Calculations on a Mg_{i} center in rutile germania (direction-averaged, q = +2, n_def = 1e20 cm⁻³, carrier-phonon scattering not included) with PBEsol (partly with r2SCAN force constants) + T-matrix and Boltzmann transport (remark: the same calculation in r2SCAN missed its lab check on dopants that give free carriers; the defect's scattering is probably a little low) yield a lattice thermal conductivity at 200 K of 43.1 W/(m K), a lattice thermal conductivity at 400 K of 22.7 W/(m K) and a lattice thermal conductivity at 600 K of 15.7 W/(m K). Calculations on interstitial C in zinc-blende GaP [F-43m] (charge +1, 1 unpaired electron, no free-carrier scattering, 1e20 defects/cm³) with HSE06 (partly with r2SCAN force constants) + T-matrix and Boltzmann transport (remark: the same calculation in r2SCAN missed its lab check on dopants that give free carriers; the defect's scattering is probably a little low; leaves out scattering by the defect's spin or reorientation; from a small supercell, whose images affect the defect strongly) yield a lattice thermal conductivity at 200 K of 54.4 W/(m K), a lattice thermal conductivity at 400 K of 30.4 W/(m K) and a lattice thermal conductivity at 600 K of 22.0 W/(m K). With HSE06 (partly with r2SCAN force constants) + T-matrix and Boltzmann transport, we obtain for a Cr_{Ga} center in corundum-type gallium(III) oxide (1×10^20 uncharged defects per cm³, each with 3 unpaired electrons, mean over directions) (remark: the same calculation in r2SCAN missed its lab check; leaves out scattering by the defect's spin or reorientation) a lattice thermal conductivity at 200 K of 24.2 W/(m K), a lattice thermal conductivity at 400 K of 10.4 W/(m K) and a lattice thermal conductivity at 600 K of 6.83 W/(m K). Calculations on a Si_{i} center in cubic boron nitride (BN) [No. 216] (net charge +2 per defect, number density 1 x 10^20/cm^3, scattering by free charge carriers excluded) with HSE06 (partly with r2SCAN force constants) + T-matrix and Boltzmann transport (remark: the same calculation in r2SCAN missed its lab check on dopants that give free carriers; the defect's scattering is probably a little low; from a small supercell, whose images affect the defect strongly) yield a lattice thermal conductivity at 200 K of 315 W/(m K), a lattice thermal conductivity at 400 K of 216 W/(m K) and a lattice thermal conductivity at 600 K of 199 W/(m K). Calculations on interstitial Cl in cubic BAs [F-43m] (charge +1, no free-carrier scattering, 1e20 defects/cm³) with PBEsol (partly with r2SCAN force constants) + T-matrix and Boltzmann transport (remark: the same calculation in r2SCAN missed its lab check on dopants that give free carriers; from a small supercell, whose images affect the defect strongly; rough, as an atom is too loosely held to be harmonic) yield a lattice thermal conductivity at 200 K of 194 W/(m K), a lattice thermal conductivity at 400 K of 123 W/(m K) and a lattice thermal conductivity at 600 K of 97.8 W/(m K). Calculations on a Cr_{Al} center in corundum (aluminum oxide) (q = -1, S = 4/2, n_def = 1×10²⁰ cm⁻³, without phonon–carrier scattering, orientational average) with PBEsol (partly with r2SCAN force constants) + T-matrix and Boltzmann transport (remark: the same calculation in r2SCAN missed its lab check on dopants that give free carriers; the defect's scattering is probably a little low; leaves out scattering by the defect's spin or reorientation; sensitive to a small gap between the defect's levels) yield a lattice thermal conductivity at 200 K of 48.2 W/(m K), a lattice thermal conductivity at 400 K of 21.3 W/(m K) and a lattice thermal conductivity at 600 K of 14.3 W/(m K).